OH-terminated amorphous Al2O3 (7.2 OH nm⁻²), reaction [C4H9O3P]H* + MoF6 → [C4H9O3P]MoF5* + HF at a full inhibitor layer of butylphosphonic acid (bound by BuPO3H2 + OH* → PC4H10O3* + H2O; 5.4 per nm²), 1.11 nm² cell, gas at 10 Pa | transition-state theory on r2SCAN+rVV10 (remark: not checked against measurements; one patch of a glass that a learned potential made; the reference layer relaxed to a lower form; the slab has a lower form; with estimated vibrations) | Arrhenius activation energy of the reaction from the adsorbed state (400 °C): 1.33 eV | log10 of the prefactor of the reaction from the adsorbed state in s⁻¹ (400 °C): 11.1 | log10 of the rate constant of the reaction from the adsorbed state in s⁻¹ (400 °C): 1.1 | log10 of the reverse rate constant in s⁻¹ (400 °C): 7.9 | log10 of the reaction probability per collision (400 °C): -12.4
OH-terminated amorphous SiO2 (4.1 OH nm⁻²), reaction O-H* + HfCl4 → O-HfCl3* + HCl at a full inhibitor layer of benzotriazole (bound by benzotriazole + OH* → C6H4N3* + H2O; 2.1 per nm²), less one molecule per cell,, 1.45 nm² cell, gas at 10 Pa | transition-state theory on HSE06-D3(BJ)//r2SCAN+rVV10 (remark: not checked against measurements; one patch of a glass that a learned potential made; the reference layer relaxed to a lower form; the slab has a lower form; with estimated vibrations) | Arrhenius activation energy of the reaction from the adsorbed state (250 °C): 1.26 eV | log10 of the rate constant of the reaction from the adsorbed state in s⁻¹ (250 °C): 1.0 | log10 of the reverse rate constant in s⁻¹ (250 °C): 11.0 | log10 of the reaction probability per collision (250 °C): -2.5
amorphous Si3N4 with surface densities of 4.3 NH2 and 4.3 NH per nm², reaction CF3COOH → O2CCF3* + H* (opening one of the surface's Si-N bonds), 1.16 nm² cell, gas at 10 Pa | transition-state theory on ωB97M-V//r2SCAN+rVV10 (remark: r2SCAN+rVV10 missed its lab check on sticking probabilities; its edge-sharing tetrahedra may be unusually reactive; one patch of a glass that a learned potential made; the slab has a lower form; with estimated vibrations) | Arrhenius activation energy of the reaction from the adsorbed state (250 °C): 0.03 eV | log10 of the rate constant of the reaction from the adsorbed state in s⁻¹ (250 °C): 12.2 | log10 of the reverse rate constant in s⁻¹ (250 °C): 7.3 | log10 of the forward rate per site in s⁻¹, ignoring the reverse reaction (250 °C): 4.3
clean W(110), reaction Hf(OiPr)4 → C12H27HfO4* + H* (by C-H scission; Hf(OiPr)4 = tetraisopropoxohafnium), 1.48 nm² cell, gas at 10 Pa | transition-state theory on rev-vdW-DF2//r2SCAN+rVV10 (remark: this method missed its lab check on sticking probabilities; with estimated vibrations) | Arrhenius activation energy of the reaction from the adsorbed state (250 °C): 0.50 eV | log10 of the rate constant of the reaction from the adsorbed state in s⁻¹ (250 °C): 7.9 | log10 of the reverse rate constant in s⁻¹ (250 °C): 2.3 | log10 of the reaction probability per collision (250 °C): 0.0
clean Ru(0001), reaction Ru(tmm)(CO)3 → Ru(tmm)(CO)2* + CO* (Ru(tmm)(CO)3 = tricarbonyl(trimethylenemethane)ruthenium) at a full inhibitor layer of iodoethane (bound by EtI → C2H4* + I* + ½ H2; 2.5 per nm²), 1.57 nm² cell, gas at 10 Pa | transition-state theory on r2SCAN+rVV10 (remark: not checked against measurements; from a constrained structure, not a true saddle; the inhibitors move aside, over an unknown barrier; the top may be a constrained point on the way into the layer; with estimated vibrations) | Arrhenius activation energy of the reaction from the adsorbed state (250 °C): 1.15 eV | log10 of the prefactor of the reaction from the adsorbed state in s⁻¹ (250 °C): 12.8 | log10 of the rate constant of the reaction from the adsorbed state in s⁻¹ (250 °C): 1.7 | log10 of the reverse rate constant in s⁻¹ (250 °C): -5.3 | log10 of the reaction probability per collision (250 °C): -10.3
bare a-HfO2, reaction [C2H6N]* + MoO2Cl2 → Cl* + [C2H6N]MoO2Cl at a full inhibitor layer of (dimethylamino)trimethylsilane (bound by SiMe3(NMe2) → SiC3H9* + C2H6N*; 0.8 per nm²), 1.19 nm² cell, gas at 10 Pa | transition-state theory on optB88-vdW//r2SCAN+rVV10 (remark: not checked against measurements; from a constrained structure, not a true saddle; one patch of a glass that a learned potential made; with estimated vibrations) | Arrhenius activation energy of the reaction from the adsorbed state (400 °C): 1.33 eV | log10 of the rate constant of the reaction from the adsorbed state in s⁻¹ (400 °C): 3.3 | log10 of the reaction probability per collision (400 °C): -3.7
TiN(100) (clean surface), reaction Mo(NtBu)2(NMe2)2 → Mo(NtBu)2(NMe2)* + NMe2* (Mo(NtBu)2(NMe2)2 = bis(tert-butylimido)bis(dimethylamido)molybdenum), 1.78 nm² cell, gas at 10 Pa | transition-state theory on optB88-vdW//r2SCAN+rVV10 (remark: r2SCAN+rVV10 missed its lab check on sticking probabilities) | Arrhenius activation energy of the reaction from the adsorbed state (250 °C): 1.27 eV | log10 of the rate constant of the reaction from the adsorbed state in s⁻¹ (250 °C): 1.3 | log10 of the reverse rate constant in s⁻¹ (250 °C): 0.7 | log10 of the forward rate per site in s⁻¹, ignoring the reverse reaction (250 °C): 1.3
hydroxylated m-ZrO2(-111) with 4.5 bridging OH/nm², reaction O-H* + RuO4 → O-RuO3(OH)*, 1.33 nm² cell, gas at 10 Pa | transition-state theory on r2SCAN+rVV10 (remark: this method missed its lab check on sticking probabilities; includes a rearrangement of the surface) | Arrhenius activation energy of the reaction from the adsorbed state (250 °C): 0.92 eV | log10 of the prefactor of the reaction from the adsorbed state in s⁻¹ (250 °C): 13.2 | log10 of the rate constant of the reaction from the adsorbed state in s⁻¹ (250 °C): 4.4 | log10 of the forward rate per site in s⁻¹, ignoring the reverse reaction (250 °C): 3.8